Q: What does RPBE + defect scattering theory give for Y-site Cl in YAl2 (space group No. 227) (remark: not checked against measurements)?
A: The specific residual resistivity (dilute limit) is 42.9 μΩ cm per at.%.

Q: What does r²SCAN give for the Si adatom on Ni/Si-terminated fluorite NiSi2(110) (unreconstructed) (remark: not checked against measurements; which defect holds an off-stoichiometry is unsure; this ideal face wouldn't be stable in equilibrium)?
A: The effective formation energy E_f,eff at T = 300 °C, referenced to the stoichiometric bulk is -0.23 eV.

Task: estimate the GGA-PBEsol result for atomic oxygen adsorbed on the (0001) surface of ruthenium (space group No. 194) ((01-19) vicinal, no reconstruction, step B (close-packed, triangular microfacet), alternating A/B steps, average terrace width 10.5 Å, O* in a mid-terrace hcp hollow, CN = 3 (terrace Ru), 1 O/8.1 Å of step) (remark: converged only to about 0.04 eV).
Answer: change in work function (Φ − Φ_clean) 0.03 eV

Task: estimate the ωB97M-V//ωB97X-D3(BJ) result for the reactant complex of the gas-phase oxidative addition WCp2 + Si2H6 → W(SiH3)2Cp2 (triplet) (remark: not checked against measurements; strong spin-orbit coupling is left out).
Answer: 298 K enthalpy referenced to the isolated reactants -11.7 kJ/mol

Q: What does r2SCAN-D4//ωB97X-D3(BJ) give for the gas-phase ion-pair formation e⁻ + Ta(NEt)Cl3 → Ta(NEt)Cl2⁺ + Cl⁻ + e⁻ (remark: not checked against measurements)?
A: The thermochemical threshold at 0 K is 9.10 eV.

Task: estimate the HISS result for Cr on Si's site in β-Si3N4 (space group P63/m) (net spin 2 μB at charge 0 and 3 μB at charge -1) (remark: this method missed its lab check).
Answer: ε(0/-1) − Ev 2.67 eV and Ec − ε(0/-1) 3.95 eV

Task: estimate the PBE0-D3(BJ)//ωB97X-D3(BJ) result for the gas-phase dissociative ionization e⁻ + GeMe3(SiMe3) → GeMe2(SiMe3)⁺ + CH3 + 2 e⁻ (remark: not checked against measurements).
Answer: thermochemical threshold at 0 K 9.20 eV

Q: What does B2GP-PLYP-D3(BJ)//ωB97X-D3(BJ) give for the gas-phase dissociation HfF2(NMe2)2 → HfF(NMe2)2 + F (remark: not checked against measurements)?
A: The dissociation energy at 0 K is 6.97 eV.

Q: What does LDA on r2SCAN geometries give for the (111) intrinsic stacking fault in zinc telluride (space group No. 216) (free-hole density of 10×10²⁰ /cm³) (remark: not checked against measurements)?
A: The planar fault energy is 24.6 mJ/m².

Q: What does LAK on r2SCAN geometries give for an O atom (bonded to 2 Ga and 2 Zn at 1.89 to 2.32 Å) in amorphous In-Ga-Zn-O (In:Ga:Zn = 1:2:1) (defect-free, melt-quenched sample 4) (remark: such values missed their lab check; a learned potential made the glass)?
A: The NQCC C_Q for ¹⁷O is 2.80 MHz.

Q: What does CCSD(T)//ωB97X-D3(BJ) give for the reaction CFBr2I(g) + e⁻ → CFBrI(g) + Br⁻(g) (remark: not checked against measurements)?
A: The thermochemical threshold at 0 K is -0.80 eV.

Task: estimate the ωB97M-V//ωB97X-D3(BJ) result for the polar dissociation of an isolated (CH2SiH3)2 molecule to SiH3CH2CH2⁺ and SiH3⁻ by electron impact (parent molecule: 1,4-disilabutane) (remark: not checked against measurements).
Answer: thermochemical threshold at 0 K 9.05 eV

Task: estimate the DD-PBE0 result for an interstitial N2 molecule in a-InGaZnO of composition In:Ga:Zn = 3:1:2 (void-adjacent site where it sits as molecular N2 in charge state 0, one N bonded to Zn at 2.48 Å and the other to no metal, EF at the CBM, relative to N2 gas) (remark: a learned potential made the glass; not checked against measurements; without dispersion; one site in one model; includes a lasting rearrangement of the glass).
Answer: E_form, charge state 0 2.01 eV

Task: estimate the ωB97X-D3(BJ) result for gaseous TeEtCl⁺ (doublet, cation of: chloro(ethyl)tellurium).
Answer: zero-point energy EZP 1.825 eV

Q: What does PW6B95-D3(BJ)//ωB97X-D3(BJ) give for the gas-phase silylation Si(CH3)3(N(CH3)2) + Si2H6 → CH3N(CH3)Si(CH3)2SiH3 + SiH3CH3 (remark: not checked against measurements)?
A: The enthalpy barrier at 298 K with respect to the free reactants on the singlet potential energy surface is 312.4 kJ/mol.

Q: What does HSE06 ΔSCF on r2SCAN geometries give for an O atom (neighbours Ga at 1.82 Å (which has 4 O), Zn at 1.98 Å (5 O), In at 2.26 Å (6 O), Zn at 2.29 Å (4 O); 3.9 Å from the defect) at interstitial H (charge -1; as H on metal; nearest metals Ga at 1.6 Å, Zn at 1.8 Å, Zn at 2.9 Å, Ga at 3.1 Å and Zn at 3.5 Å) in a-InGaZnO4 (remark: not checked against measurements; a learned potential made the glass; usually not the lowest form at this charge; includes a lasting rearrangement of the glass; without the cell's charged background, about 0.2 eV higher per unit of positive charge)?
A: The O 1s XPS binding energy shift vs. the mean over O atoms in the defect-free film is 0.23 eV.

Q: What does harmonic transition-state theory on rev-vdW-DF2 give for the surface reaction CH3N(CH3)CH2CN(CH3)CH3(ads) + O(ads) → CH3N(CH2)CH2CN(CH3)CH3(ads) + OH(ads) on Ni(111) (remark: this method missed its lab check on barriers; close to its periodic image, so may depend on the cell's size)?
A: The log₁₀(k1/s⁻¹), forward step, per site with θ = 1 for each adsorbed reactant, T = 200 °C is -0.2, the log₁₀(k1/s⁻¹), forward step, per site with θ = 1 for each adsorbed reactant, T = 300 °C is 2.1, the log₁₀(k1/s⁻¹), forward step, per site with θ = 1 for each adsorbed reactant, T = 400 °C is 3.7 and the 300 °C reverse rate constant per site at unit coverages, log10(k/s⁻¹) is 2.6.

Q: What does CCSD(T)//ωB97X-D3(BJ) give for the gas-phase dissociative electron attachment e⁻ + BBr3(NCMe) → BBr3⁻ + MeCN (NCMe: acetonitrile) (remark: not checked against measurements)?
A: The thermochemical threshold at 0 K is -0.46 eV.

Q: What does rev-vdW-DF2//r2SCAN+rVV10 give for the reaction Zr* + 4 F* + HCl(g) → Zr vacancy + ZrF3Cl(g) + HF(g) at a top Zr atom (originally bonded to already come out onto the surface, 6.4 Å from its site, and has 6 F) on F-covered monoclinic ZrO2(-111), 18.0 F atoms/nm² (1.33 nm² cell of a rebuilt version of the surface) (remark: r2SCAN+rVV10 missed its lab check on which materials etch; the surface has many rebuilt forms, and lower ones may exist; the surface is metastable, as it has a lower form)?
A: The overall reaction energy per removed atom is 2.24 eV.

Task: estimate the RPBE + defect scattering theory result for off-center H on Si's site in MoSi2 (space group I4/mmm) (remark: not checked against measurements; only the initial slope, as a whole at.% may add far less; may not be converged with the cell's size).
Answer: direction-averaged residual resistivity per atomic percent in the dilute limit 134 μΩ cm per at.%

Q: What does r2SCAN+rVV10 give for a single Mo adatom on W(110) with 0.25 ML Pb substituted into the top layer (remark: this method missed its lab check on metal adatoms; the adatom is metastable, as it's lower once it enters or rearranges the surface; the added element's arrangement is assumed)?
A: The energy of adsorption from the free atom (negative for stable adsorption) is -4.309 eV.

Task: estimate the r2SCAN ΔSCF on r2SCAN+rVV10 geometries result for a Si atom (in Cl3Si2; bonded to 3 Cl and Si) of the adsorbed product of the step O-H* + (O)2Si(SiCl3)Cl* → (O)3Si(SiCl3)* + HCl (earlier: Si2Cl6 binds at O-H and loses Cl as HCl, then the grafted group loses Cl as HCl to another O-H; SiCl3 = trichlorosilyl) on a-SiO2 (4.1 OH/nm²) (surface coverage 0.69 nm⁻²) (remark: its lab check passed, but had no case like this; one small patch, and a learned potential made the glass; the surface is metastable, as it has a lower form; the product may have lower forms).
Answer: Si 2p3/2 BE (vs. E_vac of the adsorbate-free surface, one-point calibration to experiment) 108.56 eV, ΔEB(Si 2p3/2) relative to the substrate line -0.30 eV, initial-state component of the Si 2p3/2 binding energy shift with respect to the substrate line 0.26 eV and ΔBE_final(Si 2p3/2) vs. substrate peak -0.56 eV

Q: What does rev-vdW-DF2//r2SCAN+rVV10 give for the reaction Al(CH3)2* + F* + Al(CH3)3(g) → Al(CH3)3* + AlF(CH3)2(g) at a top Al atom (originally bonded to 5 F) on (11-20)-oriented α-AlF3 (1.39 nm² surface cell) (remark: not checked against measurements; a state may be metastable; includes a rearrangement of the surface)?
A: The ΔE_uptake of the ligand is 0.44 eV.

Q: What does PW6B95-D3(BJ)//ωB97X-D3(BJ) give for the gas-phase ligand exchange NbF5 + SiH(CH3)3 → NbHF4 + SiF(CH3)3 (remark: not checked against measurements)?
A: The enthalpy barrier at 298 K with respect to the free reactants on the singlet potential energy surface is 45.8 kJ/mol.

Task: estimate the transition-state theory with Eckart tunneling on PBE0-D3(BJ)//ωB97X-D3(BJ) result for the gas-phase formation of Sn(HCOO)Cl3 and HCl from SnCl4 and HCOOH by protonolysis (remark: the same calculation in ωB97M-V missed its lab check on rates).
Answer: log10 rate constant (cm3 molecule-1 s-1, 100 °C, high-P limit) -20.7, log10 rate constant (cm3 molecule-1 s-1, 200 °C, high-P limit) -19.3, log10 rate constant (cm3 molecule-1 s-1, 300 °C, high-P limit) -18.3 and log10 rate constant (cm3 molecule-1 s-1, 400 °C, high-P limit) -17.6

Q: What does r2SCAN on r2SCAN+rVV10 geometries give for a Mo atom (bonded to 2 O and 2 Cl, and to 2 Cu of the surface) of intact adsorbed MoO2Cl2 on bare Cu(111) slab (surface coverage 1.14 nm⁻²) (remark: partly dissociated, with a bond stretched by over 18%; at best metastable, as a reacted form is lower)?
A: The ground-state Bader charge of Mo is 1.99 e, the Q_Bader of Mo (final state, incl. core-hole charge) is 1.55 e and the extra electrons in the adsorbate's Bader volumes with the core hole relative to the ground state (overestimate of charge transfer) is 1.17.

Task: estimate the r2SCAN+rVV10 result for polar Pca2₁ Hf0.5Zr0.5O2 with cation-site fractions of 3.12% Sc and 3.12% P (fully relaxed, one Hf15Zr15ScPO64 special quasirandom structure (SQS), single-domain, x_1 along the long axis and x_3 along P, with P referenced to fluorite) (remark: not checked against measurements).
Answer: elastic tensor component C44 87 GPa, elastic tensor component C55 82 GPa and elastic tensor component C66 118 GPa

Task: estimate the r2SCAN+rVV10 result for the band of the bend of SiH bonded to three Si (4 modes per cell) at the reacting site before the step Cl* + H* → HCl(g) (at two bonded surface atoms (Ge-Cl and Ge-H)) on otherwise H-saturated Si(110) surface (cell area 1.3 nm²).
Answer: intensity-weighted centroid of the harmonic frequencies 623 1/cm and harmonic vibrational frequency upon H-to-D isotopic substitution 465 1/cm

Task: estimate the HSE06 on r2SCAN geometries result for a Zn atom (bonded to 4 O; 2.52 Å from the defect) at interstitial H (charge +1; as a hydroxyl; nearest metals Zn at 2.4 Å, Zn at 2.5 Å, Ga at 2.6 Å, Zn at 2.7 Å and In at 2.7 Å) in amorphous In-Ga-Zn oxide (In:Ga:Zn = 1:3:2) (remark: such values missed their lab check; a learned potential made the glass).
Answer: ⁶⁷Zn quadrupole coupling C_Q (eQV_zz/h) 23.9 MHz

Q: What does PBE0-D3(BJ)//ωB97X-D3(BJ) give for the gas-phase dissociative electron attachment e⁻ + Sn(allyl)2 → Sn(allyl)⁻ (rearranged) + allyl (remark: not checked against measurements)?
A: The thermochemical threshold at 0 K is 0.99 eV.

Task: estimate the rev-vdW-DF2//r2SCAN+rVV10 result for the reaction Ru(dmbd)(CO)2* + H2 → Ru(dmbd)(CO)(H2)* + CO on amorphous HfO2 slab with a coverage of 6.7 OH nm⁻², holding the Ru(dmbd)(CO)2 fragment left when Ru(dmbd)(CO)3 loses CO (1.19 nm² supercell) (remark: not checked against measurements; a higher saddle may lie on the way; one patch of a glass that a learned potential made; the ligand could probably leave far faster unaided; the precursor's own reaction is doubtful; the saddle covers only part of the step).
Answer: reaction barrier from the adsorbed state 1.48 eV and transition-state energy relative to the separated reactants 1.41 eV

Q: What does PBE0-D3(BJ)//ωB97X-D3(BJ) give for gaseous c-Si6H12 (name: cyclohexasilane)?
A: The vertical ionization energy is 9.26 eV and the IE_ad is 8.62 eV.